DFT results

- iridium(111) on top of scheelite-structured strontium molybdate (112): r²SCAN+rVV10 (remark: this method failed a lab check: a work of adhesion's change between two substrates) work of interfacial separation per unit area 0.77 J/m², Wad (capped at 2γ_metal) 0.77 J/m², contact angle θ 137 deg
- hexagonal chromium aluminum carbide (0001) deposited on rhombohedral antimony telluride (0001): r²SCAN+rVV10 (remark: this method failed a lab check: work of separation) interface separation energy 1.96 J/m²
- film of cubic PrMg(110) on orthorhombic germanium selenide (001): r²SCAN+rVV10 with HSE06 band edges (remark: this method failed a lab check: a barrier's change between two metals on one substrate; 4f levels left out) ΦBn 0.84 eV, ΦBp 0.49 eV
- N_Si substitutional impurity at the TiSi(111)∥Si(001) interface, 2D concentration of 1.12×10¹⁴ atoms per cm²: hybrid DFT (HSE06) (remark: another sort of site lies lower; an idealized interface; the same calculation in r2SCAN failed its lab check) site energy when replacing a host atom in the third silicon atomic layer, with the main interface site taken as zero 1.41 eV, energy of the substitutional solute in the first atomic layer on the Si side, relative to the primary interface site 0.00 eV, energy change on moving from the main interface site to an interstitial site in the interface 0.00 eV, energy with respect to the main interfacial site when replacing silicon in the first atomic layer of TiSi 0.18 eV, site energy when replacing silicon in the interior of TiSi, with the main interface site taken as zero 1.61 eV
- orthorhombic ditungsten carbide (010) deposited on cubic gallium nitride (110): r²SCAN+rVV10 (remark: this method failed a lab check: work of separation) interface separation energy 3.22 J/m²
- orthorhombic aluminum tetraoxycarbide (110) deposited on hexagonal aluminum nitride (10-10): r²SCAN+rVV10 interface separation energy 1.64 J/m², shortest interatomic distance across the interface 1.83 Å, interface dipole potential step ΔV 0.69 eV
- tetragonal zinc diphosphide (001)/hafnium oxide (100) [Pca21] heterostructure: r²SCAN+rVV10 with HSE06 band edges VBO (ZnP2 relative to HfO2) 3.15 eV, CBO (ZnP2 relative to HfO2) -0.76 eV
- tetragonal FeNi(101) deposited on orthorhombic iron carbide (010): r²SCAN+rVV10 interface separation energy 4.60 J/m², shortest interatomic distance across the interface 2.36 Å, work function of FeNi minus that of Fe3C 0.41 eV
- BaZr0.75Ge0.25O3/SrZr0.5Sn0.5O3 on SrZr0.5Sn0.5O3(001): a dielectric-dependent hybrid+SOC (remark: this method failed a lab check: barrier for electrons) CBO (SrZr0.5Sn0.5O3 relative to BaZr0.75Ge0.25O3) 0.840 eV
- Ti5Ge3 on AlN(000-1): r²SCAN with HSE06 band edges (remark: this method failed its lab check) ΦBn 2.67 eV, ΦBp 2.93 eV
- bilayer with CdPSe3 on top of molybdenum disulfide: HSE06 with r²SCAN's spin-orbit shift calculated band gap of MoS2 2.074 eV, calculated band gap of CdPSe3 2.368 eV
- interface between Pd5B2 and InGaP2(001): r²SCAN with HSE06 band edges (remark: this method failed its lab check) ΦBn 0.91 eV, ΦBp 0.82 eV